Crystal	System	Theory	Remark	²H C_Q [MHz]	ηQ
a-InGaZnO4	H atom (of a hydroxyl; nearest O at 0.983 and 1.70 Å; its O has Zn at 1.96 Å (which has 4 O), Zn at 2.14 Å (5 O), Ga at 2.30 Å (6 O)) at interstitial H (charge +1; as a hydroxyl; nearest metals Ga at 2.5 Å, Zn at 2.5 Å, Zn at 2.7 Å, Ga at 2.8 Å and Ga at 3.0 Å)	HSE06 on r2SCAN geometries	such values missed their lab check, which had only other elements; a learned potential made the glass; includes a lasting rearrangement of the glass	0.232	0.02